DFT results

| Compound | Symmetry | Case | Theory | Remark | Result |
|---|---|---|---|---|---|
| C15 Ni2Y(100) surface | - | - | r2SCAN | - | r²SCAN ΔE_ads(H) -0.92 eV; r²SCAN ΔE_ads(N) -2.41 eV; difference in adsorption energies (H minus N) at the r²SCAN level 1.48 eV |
| Bi3Ni2(0001) surface | R-3c | - | r2SCAN | - | r²SCAN ΔE_ads(H) 0.252 eV; E_ads of CO (r2SCAN) -0.27 eV; r2SCAN adsorption energy of H relative to that of CO 0.53 eV |
| PaN | Fm-3m | (100) surface | r2SCAN | - | r²SCAN ΔE_ads(H) -0.43 eV; r²SCAN ΔE_ads(S) -2.55 eV; difference in adsorption energies (H minus S) at the r²SCAN level 2.12 eV |
| Tl4Au3K(112) surface | P4/mmm | - | r2SCAN | - | r²SCAN ΔE_ads(H) 0.27 eV; r²SCAN ΔE_ads(Cl) -1.13 eV; difference in adsorption energies (H minus Cl) at the r²SCAN level 1.40 eV |
| Sc5Au4Tl | P4/mmm | - | r2SCAN | −0.71 eV and −0.73 eV on other faces | r²SCAN ΔE_ads(H) -0.931 eV |
| AlCo2Ge2(0001) surface | P-3m1 | - | r2SCAN | - | r²SCAN ΔE_ads(H) 0.064 eV; E_ads of CO (r2SCAN) -1.05 eV; r2SCAN adsorption energy of H relative to that of CO 1.11 eV |
| Ga2Pt2Ca3(100) surface | Pbcm | - | r2SCAN | - | r²SCAN ΔE_ads(H) -0.88 eV; r²SCAN ΔE_ads(S) -2.899 eV; difference in adsorption energies (H minus S) at the r²SCAN level 2.02 eV |
| DyNiSn4 | Cmmm | (130) surface | r2SCAN | - | r²SCAN ΔE_ads(H) -0.21 eV; r²SCAN ΔE_ads(O) -1.52 eV; difference in adsorption energies (H minus O) at the r²SCAN level 1.32 eV |
| Hf3CP(130) surface | Cmcm | - | r2SCAN | - | r²SCAN ΔE_ads(H) -1.495 eV |
| TaZrSi | Pnma | - | r2SCAN | - | r²SCAN ΔE_ads(H) -1.41 eV |
| SrNi10Bi6 | Pnma | - | r2SCAN | - | r²SCAN ΔE_ads(H) -0.516 eV |
| Co3Pd5 | P4/mmm | (001) surface | r2SCAN | - | r²SCAN ΔE_ads(H) -0.28 eV; r²SCAN ΔE_ads(S) -1.608 eV; difference in adsorption energies (H minus S) at the r²SCAN level 1.33 eV |
| AlCoGe(100) surface | P21/m | - | r2SCAN | - | r²SCAN ΔE_ads(H) -0.273 eV; E_ads of CO (r2SCAN) -1.14 eV; r2SCAN adsorption energy of H relative to that of CO 0.87 eV |
| Cu3PbS4(0001) surface | P3m1 | slab: large | r2SCAN | - | r²SCAN ΔE_ads(H) 0.19 eV |
| Ga3Ti2(121) surface | P4/m | - | r2SCAN | - | r²SCAN ΔE_ads(H) -0.75 eV; r²SCAN ΔE_ads(S) -2.51 eV; difference in adsorption energies (H minus S) at the r²SCAN level 1.76 eV |
| Ta6V3Ni3C2 | Imm2 | (101) surface | r2SCAN | - | r²SCAN ΔE_ads(H) -1.223 eV |
| Fe7Nb6 mu phase(0001) surface | - | - | r2SCAN | - | r²SCAN ΔE_ads(H) -0.94 eV; E_ads of OH (r2SCAN) -1.95 eV; r2SCAN adsorption energy of H relative to that of OH 1.01 eV |
| Al4Fe3Mn(104) surface | P4/mmm | - | r2SCAN | - | r²SCAN ΔE_ads(H) -0.551 eV; E_ads of CO (r2SCAN) -1.70 eV; r2SCAN adsorption energy of H relative to that of CO 1.15 eV |
| InPtLa(11-21) surface | P-62m | - | r2SCAN | - | r²SCAN ΔE_ads(H) -0.46 eV; r²SCAN ΔE_ads(O) -2.03 eV; difference in adsorption energies (H minus O) at the r²SCAN level 1.58 eV |
| zirconium digermanide(021) surface | Cmcm | - | r2SCAN | - | r²SCAN ΔE_ads(H) -0.19 eV |
| CuSbAs2(110) surface | I-42d | slab: large | r2SCAN | - | r²SCAN ΔE_ads(H) -0.468 eV |
| CsCl-type GaNi(110) surface | - | slab: large | r2SCAN | - | r²SCAN ΔE_ads(H) -0.19 eV; E_ads of CO (r2SCAN) -1.217 eV; r2SCAN adsorption energy of H relative to that of CO 1.03 eV |
| LaPdTl | P-62m | (11-21) surface | r2SCAN | - | r²SCAN ΔE_ads(H) -0.54 eV; r²SCAN ΔE_ads(S) -2.468 eV; difference in adsorption energies (H minus S) at the r²SCAN level 1.93 eV |
| FeNi9Ga2 | P4/mmm | (113) surface | r2SCAN | - | r²SCAN ΔE_ads(H) -0.80 eV; E_ads of CO (r2SCAN) -1.86 eV; r2SCAN adsorption energy of H relative to that of CO 1.06 eV |
| Ga2Ni6Y3(110) surface | Im-3m | - | r2SCAN | - | r²SCAN ΔE_ads(H) -1.08 eV; r²SCAN ΔE_ads(N) -2.43 eV; difference in adsorption energies (H minus N) at the r²SCAN level 1.35 eV |
| TiVCu2 | P4/nmm | (001) surface, slab: large | r2SCAN | - | r²SCAN ΔE_ads(H) -0.18 eV; E_ads of OH (r2SCAN) -0.508 eV; r2SCAN adsorption energy of H relative to that of OH 0.33 eV |
| Al3Fe4Si(010) surface | C2/m | slab: large | r2SCAN | - | r²SCAN ΔE_ads(H) -0.52 eV; r²SCAN ΔE_ads(S) -2.05 eV; difference in adsorption energies (H minus S) at the r²SCAN level 1.53 eV |
| niobium arsenide(001) surface | I41md | slab: large | r2SCAN | - | r²SCAN ΔE_ads(H) -1.201 eV |
| CoFeP(210) surface | Pnma | - | r2SCAN | - | r²SCAN ΔE_ads(H) -0.652 eV |
| Ni10SrP6(100) surface | Pnma | slab: large | r2SCAN | - | r²SCAN ΔE_ads(H) -0.308 eV |
| OsEr2 | Pnma | - | r2SCAN | - | r²SCAN ΔE_ads(H) -0.895 eV |
| Zn3Ni4Mn(112) surface | P4/mmm | slab: large | r2SCAN | - | r²SCAN ΔE_ads(H) -0.83 eV; r²SCAN ΔE_ads(S) -2.08 eV; difference in adsorption energies (H minus S) at the r²SCAN level 1.25 eV |